Be2 Cu3 O5 (Pmmm, No. 47) by r²SCAN+U -> net moment 0.00 μB/atom
H4 Hg1 K2 Zn1 (I-42m, No. 121) by r²SCAN -> density 3.63 g/cm³, cohesive energy 1.83 eV/atom
Bi1 Cu2 In1 Te4 (C2/m, No. 12) by r²SCAN+rVV10 -> density 6.76 g/cm³, energy above competing phases 30 meV/atom, cohesive energy 3.17 eV/atom, states at Fermi level 0.08 per eV per atom
beta-BaCu<sub>2</sub>S<sub>2</sub> by r²SCAN+rVV10 -> calculated band gap 0.68 eV; vs measured: BaCu2S2 (phase not stated): band gap 2.3 eV
Cu3 O5 Sr2 (Immm, No. 71) by r²SCAN+U -> largest atomic moment 0.62 μB, magnetisation 0.00 T
N4 Nb3 (P-31m, No. 162) by r²SCAN -> energy of formation -1.11 eV/atom
Cu2 K3 O5 (Cmmm, No. 65) by r²SCAN+U -> net moment 0.00 μB/atom
Ba1 O2 Pb1 (C2/c, No. 15) by r²SCANh -> net moment 0.00 μB/atom
Cd1 Se2 Te1 Zn2 (010) (Cc, No. 9) by r²SCAN+rVV10 -> ionization energy 5.76 eV
Ge1 Rh2 S5 (P-1, No. 2) by r²SCAN+rVV10 -> net moment 0.00 μB/atom
Co2 Ge1 Sn1 (P-6m2, No. 187) by r²SCAN -> energy of formation 0.12 eV/atom
Ge1 S5 Sr2 Zn1 (C2/c, No. 15) by r²SCAN -> energy of formation -1.37 eV/atom
Al1 As4 Ca3 La1 (Pnnm, No. 58) by r²SCAN -> volume 26.2 Å³/atom
Ni1 Pd4 Sr1 (P-6m2, No. 187), double counting: fixed, bands: r2scan, kelvin: 600 by r²SCAN+DMFT at 600 K with a fixed double counting, paramagnetic -> paramagnet's gap by DMFT 0.0 eV, paramagnet's largest lasting local moment along one axis by DMFT 0.79 μB, largest instantaneous local moment along one axis by DMFT 1.02 μB
Co2 Fe2 Rh1 (R-3m, No. 166) by r²SCAN -> largest atomic moment 3.08 μB, magnetisation 2.06 T, size of the spin polarisation at Fermi level 45 %, lead of parallel spins over the best other order 205 meV per magnetic atom
La2 O9 Re3 (P-3c1, No. 165) by HSE -> largest atomic moment 1.35 μB, magnetisation 0.00 T, lead of parallel spins over the best other order -415 meV per magnetic atom